Computed values

crystal; symmetry; case; method; result
Hf8C3N2; C2/m; carbon-site sulfur (site 2 of 2), 1 in 6; r2SCAN; substitutional energy 0.7 eV
Zn2GeTe4; I-42m; (101) surface, 10.6 Å film; PBEsol; ionization potential (IP) 5.1 eV
Rb3LiAg2BiSb; Pm; -; BEEF-vdW; calculated band-gap energy 0.8 eV
SrCu3; -; thin film exposing the (11-20) face, about 10 Å thick, with Ag for the outermost Cu; HSE06; calculated band-gap energy 0.0 eV
BaPd2Sb2; -; thin film exposing the (100) face, about 7 Å thick, with Pt for the outermost Pd; r2SCAN; DOS near E_F (about ±0.2 eV) 0.568 states/eV per atom
SrMgHfPt2; I-4m2; (100) surface, 6.5 Å film; r2SCAN; work function Φ 3.5 eV
Pd7Te; Fm-3m; palladium-site platinum (next to 10 Pd and 2 Te), 14.3% Pt; r2SCAN; "length of lattice vector a 7.955 Å; mean dopant–neighbour distance over the 12 closest atoms 2.813 Å; relative change in volume per atom 0.309 %"
Hf4Zr3N8; C2/m; neutral Zr vacancy (site 1 of 2), 30-atom cell; HSE06; DOS near E_F (about ±0.4 eV) 0.139 states/eV per atom
La2Rh3Ni; R-3m; Co substituting for Rh, 1 in 12; PBEsol; substitutional energy 1.0 eV
Ti4W4Co4Ni3Pt; Immm; -; PBEsol; average volume per atom 13 Å^3/atom
Mg2Sc2Ir4B; I4/mmm; (101) surface, 18.7 Å film; HSE12s; calculated band-gap energy 0.0 eV
Hf3TiS4Se4; -; Te substituting for S (site 4 of 4) in a sheet, 1 in 12; sX-LDA; "calculated widest band gap in the vicinity of the Fermi level 0.890 eV; calculated gap between the highest occupied and lowest unoccupied levels 0.890 eV"